First-principles data

amorphous ZnSnO3 network, one H2 molecule, single-cell bottleneck, center-to-nearest-atom distance 1.66 Å in the pristine glass, closest approach 1.68 Å between H and O by rev-vdW-DF2 on r²SCAN+rVV10 geometries (remark: not checked against measurements; a learned potential made the glass; for the intact gas, which may also react with the glass; the gas reacts beyond the saddle; the energy may include a settling of the glass; a lower path may be missing) => Ea for permeation (highest transition state on the easiest route through the glass vs. the free gas) 1.90 eV
amorphous GeO2 network, one H2 molecule by rev-vdW-DF2 on r²SCAN+rVV10 geometries (remark: not checked against measurements; a learned potential made the glass; in some cells one of the path's saddles is unconfirmed, so the barrier may be too low, or the top is approximate, as no saddle converged) => gas permeation barrier, taken as the maximum insertion energy along the easiest path through the glass with respect to the free gas (median of 5 supercells) 0.28 eV, median percolation barrier for diffusion through 5 glass cells, each measured from its deepest site 0.41 eV
amorphous Si40O70 cell representing SiOₓ at x = 1.75, one N2 molecule, at one cell's bottleneck, in a ring of 7 Si and 7 O atoms, centred 1.9 Å from the nearest atom of the undisturbed glass, closest contact N to O 2.51 Å by r²SCAN+rVV10 (remark: not checked against measurements; the glass is a bond-switching model) => Ea for permeation (highest transition state on the easiest route through the glass vs. the free gas) 1.21 eV, energy barrier for diffusion along the easiest path through the glass (highest point minus lowest-energy site) 1.46 eV, ZPE correction to the permeation barrier 0.06 eV
amorphous GeSe2, one HF molecule, at one cell's bottleneck, centred 2.07 Å from the nearest atom of the undisturbed glass, closest contact H to Se 2.05 Å by rev-vdW-DF2 on r²SCAN+rVV10 geometries (remark: not checked against measurements; a learned potential made the glass; a lower path may be missing) => Ea for permeation (highest transition state on the easiest route through the glass vs. the free gas) 0.10 eV, energy barrier for diffusion along the easiest path through the glass (highest point minus lowest-energy site) 0.52 eV
amorphous GeS2 network, one Ne atom, single-cell bottleneck, center-to-nearest-atom distance 2.39 Å in the pristine glass, closest approach 2.75 Å between Ne and S by r²SCAN on r²SCAN+rVV10 geometries (remark: not checked against measurements; a learned potential made the glass; the barrier is only a lower bound for its path; the top is approximate, as no saddle converged) => Ea for permeation (highest transition state on the easiest route through the glass vs. the free gas) 0.29 eV, energy barrier for diffusion along the easiest path through the glass (highest point minus lowest-energy site) 0.31 eV
amorphous La2Si2O7 network, one He atom, at one cell's bottleneck, in a ring of 3 La, 1 Si and 4 O atoms, centred 1.87 Å from the nearest atom of the undisturbed glass, closest contact He to O 2.09 Å by r²SCAN on r²SCAN+rVV10 geometries (remark: not checked against measurements; a learned potential made the glass) => Ea for permeation (highest transition state on the easiest route through the glass vs. the free gas) 1.16 eV, energy barrier for diffusion along the easiest path through the glass (highest point minus lowest-energy site) 1.11 eV
amorphous TiSi2O6 network, one Ne atom, at one cell's bottleneck, in a ring of 3 Ti, 4 Si and 7 O atoms, centred 2.22 Å from the nearest atom of the undisturbed glass, closest contact Ne to O 2.40 Å by rev-vdW-DF2 on r²SCAN+rVV10 geometries (remark: not checked against measurements; a learned potential made the glass) => Ea for permeation (highest transition state on the easiest route through the glass vs. the free gas) 0.58 eV
amorphous Ta3N5 network, one He atom, at one cell's bottleneck, in a ring of 4 Ta and 4 N atoms, centred 1.84 Å from the nearest atom of the undisturbed glass, closest contact He to N 2.04 Å by r²SCAN+rVV10 (remark: not checked against measurements; a learned potential made the glass; bonds of the glass change) => Ea for permeation (highest transition state on the easiest route through the glass vs. the free gas) 1.90 eV, energy barrier for diffusion along the easiest path through the glass (highest point minus lowest-energy site) 1.64 eV, ZPE correction to the permeation barrier 0.10 eV
amorphous Na2Si2O5 network, one triplet O2 molecule, one amorphous cell, at the diffusion path's bottleneck, nearest atom 0.59 Å from its center in the gas-free matrix, minimum penetrant–matrix distance O–O 2.21 Å by PBE0-D3(BJ) on r²SCAN+rVV10 geometries (remark: not checked against measurements; a learned potential made the glass; bonds of the glass change; the search can miss sites where the gas takes an electron or reacts; a lower path may be missing) => Ea for permeation (highest transition state on the easiest route through the glass vs. the free gas) 1.65 eV, energy barrier for diffusion along the easiest path through the glass (highest point minus lowest-energy site) 1.42 eV
amorphous hydrogenated silicon with 10 at.% hydrogen content (simulated as H12Si108), one Kr atom, at one cell's bottleneck, in a ring of 8 Si atoms, centred 1.65 Å from the nearest atom of the undisturbed glass, closest contact Kr to H 2.54 Å by rev-vdW-DF2 on r²SCAN+rVV10 geometries (remark: not checked against measurements; a learned potential made the glass; bonds of the glass change; a lower path may be missing) => Ea for permeation (highest transition state on the easiest route through the glass vs. the free gas) 5.47 eV, energy barrier for diffusion along the easiest path through the glass (highest point minus lowest-energy site) 5.28 eV
amorphous ZrSiO4 network, one triplet O2 molecule, at one cell's bottleneck, in a ring of 2 Zr, 4 Si and 6 O atoms, centred 1.7 Å from the nearest atom of the undisturbed glass, closest contact O to O 2.41 Å by rev-vdW-DF2 on r²SCAN+rVV10 geometries (remark: not checked against measurements; a learned potential made the glass; the search can miss sites where the gas takes an electron or reacts) => Ea for permeation (highest transition state on the easiest route through the glass vs. the free gas) 2.17 eV, energy barrier for diffusion along the easiest path through the glass (highest point minus lowest-energy site) 2.34 eV
amorphous MgAl2O4 network, one Ne atom, at one cell's bottleneck, in a ring of 2 Al, 2 Mg and 4 O atoms, centred 1.2 Å from the nearest atom of the undisturbed glass, closest contact Ne to Mg 1.93 Å by PBE0-D3(BJ) on r²SCAN+rVV10 geometries (remark: not checked against measurements; a learned potential made the glass; bonds of the glass change) => Ea for permeation (highest transition state on the easiest route through the glass vs. the free gas) 2.55 eV, energy barrier for diffusion along the easiest path through the glass (highest point minus lowest-energy site) 2.12 eV